BiSc3Te3 (P21/m) by r2SCAN => mean atomic volume 29.9 Å3/atom
RhTe6I3 (R-3c, #167) by r2SCAN+D4 => mean atomic volume 34.9 Å3/atom